DFT results

an O vacancy with added H near the interface of amorphous SiO2 on amorphous InGaZnO4, 5.6 Å into the amorphous SiO2 from interface 2 by HSE06 hybrid DFT (remark: one site in one model; a metastable level; the passivant doesn't stay bonded at the defect; its depth differs with its charge; this method missed its lab check) → transition level above valence band of amorphous InGaZnO4 (+3/+2) 2.20 eV, transition level above valence band of amorphous InGaZnO4 (+2/+1) 1.60 eV
oxygen vacancy (V_O) close to the interface between amorphous Al₂O₃ and amorphous InGaZnO₄, distance from interface 2 into the amorphous InGaZnO₄: 2.5 Å by TASK (remark: one site in one model; the glass itself may hold the carrier; the defect moves or rebonds away from this site; a lower state of another sort isn't counted; a lower structure may be missing; the same calculation in HSE06 missed its lab check) → transition level above valence band of amorphous InGaZnO4 (+2/0) 2.32 eV